First-principles data

With r2SCAN, we obtain for RbH₃ [No. 160] an electron density-of-states effective mass of 4.8 m₀, an effective density of states in the conduction band at room temperature of 2.7e+20 cm^-3, an E_CB2 − E_CB1 of 1.63 eV, a m_h of 3.7 m₀, a hole density-of-states effective mass of 5.9 m₀ and a N_V (300 K) of 3.6e+20 cm^-3.

Calculations on C₁₅H₁₄Cl₂FNO₃ [No. 2] with r2SCAN+rVV10 yield an electron density-of-states effective mass of 10 m₀, an effective density of states in the conduction band at room temperature of 8e+20 cm^-3, an E_CB2 − E_CB1 of 0.00 eV, a m_h of 14 m₀, a hole density-of-states effective mass of 8.7 m₀ and a N_V (300 K) of 6.5e+20 cm^-3.

Calculations on Fe₂Nd₂O₃Se₂ [No. 139] with r2SCAN yield an electron density-of-states effective mass of 11 m₀, an effective density of states in the conduction band at room temperature of 8.6e+20 cm^-3, a ΔE to next CB (same spin) of 0.42 eV, a m_h of 5.5 m₀, a hole density-of-states effective mass of 6.5 m₀ and a N_V (300 K) of 4.2e+20 cm^-3.

With r2SCAN, we obtain for MoNp₂LiO₈ [No. 65] an electron density-of-states effective mass of 1.4 m₀, an effective density of states in the conduction band at room temperature of 4.1e+19 cm^-3, a ΔE to next CB (same spin) of 0.69 eV, a m_h of 9.1 m₀, a hole density-of-states effective mass of 10 m₀ and a N_V (300 K) of 8.3e+20 cm^-3.

With r2SCAN, we obtain for LuO₃H₃ [No. 148] an electron density-of-states effective mass of 0.47 m₀, an effective density of states in the conduction band at room temperature of 8.1e+18 cm^-3, an E_CB2 − E_CB1 of 1.89 eV, a m_h of 3.0 m₀, a hole density-of-states effective mass of 14 m₀ and a N_V (300 K) of 1.3e+21 cm^-3.

With r2SCAN+rVV10, we obtain for HgCeCsS₃ [No. 63] an electron density-of-states effective mass of 0.40 m₀, an effective density of states in the conduction band at room temperature of 6.4e+18 cm^-3, a ΔE to next CB (same spin) of 0.44 eV, a hole density-of-states effective mass of 22 m₀, a N_V (300 K) of 2.6e+21 cm^-3 and a spacing between the uppermost valence band and the next one of like spin of 1.80 eV.

Calculations on Rb2CuAuF8 [Immm] with r2SCAN yield an electron density-of-states effective mass of 8.4 m₀, an effective density of states in the conduction band at room temperature of 6.1e+20 cm^-3, an E_CB2 − E_CB1 of 1.65 eV, a m_h of 9.9 m₀, a hole density-of-states effective mass of 11 m₀ and a N_V (300 K) of 8.8e+20 cm^-3.

Calculations on AgCsTe₂ [No. 12] with r2SCAN+rVV10 yield an electron density-of-states effective mass of 1.0 m₀, an effective density of states in the conduction band at room temperature of 2.6e+19 cm^-3, an E_CB2 − E_CB1 of 0.80 eV, a m_h of 0.43 m₀, a hole density-of-states effective mass of 0.74 m₀ and a N_V (300 K) of 1.6e+19 cm^-3.

With r2SCAN+U+rVV10, we obtain for Co₂AgKCl₆ [No. 15] an electron density-of-states effective mass of 14 m₀, an effective density of states in the conduction band at room temperature of 1.3e+21 cm^-3, a ΔE to next CB (same spin) of 0.00 eV, a m_h of 6.5 m₀, a hole density-of-states effective mass of 6.8 m₀ and a N_V (300 K) of 4.5e+20 cm^-3.

Calculations on Cs2RbMnF6 [I4/m] with r2SCAN+U yield an electron density-of-states effective mass of 5.8 m₀, an effective density of states in the conduction band at room temperature of 3.5e+20 cm^-3, a ΔE to next CB (same spin) of 3.22 eV, an energy offset to the CBM of the other spin channel of 2.04 eV, a m_h of 4.2 m₀ and a hole density-of-states effective mass of 8.1 m₀.

With r2SCAN, we obtain for Li3CrPu2S6 [C2/m] an electron density-of-states effective mass of 3.5 m₀, an effective density of states in the conduction band at room temperature of 1.7e+20 cm^-3, a ΔE to next CB (same spin) of 0.18 eV, a m_h of 4.1 m₀, a hole density-of-states effective mass of 4.3 m₀ and a N_V (300 K) of 2.2e+20 cm^-3.

Calculations on C16H13Br2NO [P21/m] with r2SCAN+rVV10 yield an electron density-of-states effective mass of 4.0 m₀, an effective density of states in the conduction band at room temperature of 2e+20 cm^-3, an E_CB2 − E_CB1 of 0.08 eV, a m_h of 4.7 m₀, a hole density-of-states effective mass of 5.6 m₀ and a N_V (300 K) of 3.3e+20 cm^-3.